We ran DFT (PBEsol) on monoclinic AuAgSiSSe2 [P21, no. 4] (remark: doubtful: it relaxed to a cell whose proportions differ from the given one's by over 8%) and found that its strong-absorption edge at α = 10 × 10⁴ cm⁻¹ is 2.017 eV, its reflectivity at 589 nm is 31.97 %, its index of refraction at 589 nm is 3.510, its imaginary refractive index (589 nm) is 0.547, its index of refraction at 193 nm is 1.798 and its imaginary refractive index (193 nm) is 1.813.
When MnCoPd2Ni2 [P2/m] is calculated with HISS (remark: doubtful: the cell isn't fully relaxed), the theoretical band-gap energy is 0.00 eV.
When hexagonal TiCo7 intermetallic [P-6m2, no. 187] is calculated with PET-OMat-S (machine-learned potential), the Hill shear modulus is 74.53 GPa, the Young's modulus E in the Hill approximation is 194.4 GPa, the elastic constant C11 is 273.5 GPa, the elastic constant C12 is 137.0 GPa, the elastic constant C13 is 89.24 GPa and the elastic constant C33 is 308.9 GPa.
We ran HSE06+D3(BJ) on orthorhombic C18Br6 [Fdd2, no. 43] (at 3 GPa) and found that its theoretical band-gap energy is 1.87 eV.
We ran PET-OMat-S (machine-learned potential) on monoclinic TiPtRu2 intermetallic [P21/m, no. 11] and found that its B_0 is 224 GPa.
We ran DFT (r2SCAN) on orthorhombic ordered Ga0.25Al0.75P0.5Sb0.5 [Amm2, no. 38] and found that its a-axis lattice constant is 4.107 Å, its unit-cell parameter b is 8.213 Å, its unit cell dimension c is 11.66 Å, its theoretical density is 3.850 g cm⁻³ and its average nearest-neighbor distance ⟨d_NN⟩ is 2.474 Å.
We ran hybrid DFT (HSE06) on tetragonal TiGeO4 [I-4, no. 82] and found that its theoretical band-gap energy is 6.21 eV.
We ran hybrid DFT (HSE06) on Ba2ZnAsBi [P21/m] (-2% biaxial strain in the (010) plane) and found that its average volume per atom is 35.4 Å^3/atom.